| compound | case | method | remark | on-site force constant of Cr (softest direction) [eV/Å²] | on-site force constant of Cr (intermediate direction) [eV/Å²] | on-site force constant of Cr (stiffest direction) [eV/Å²] |
|---|---|---|---|---|---|---|
| aluminium arsenide | Cr-for-Al substitution, defect charge -1, spin magnetic moment 4 μB | HSE | from a small supercell, whose images affect the defect strongly; the force constants are rough | 6.5 | 8.8 | 9.2 |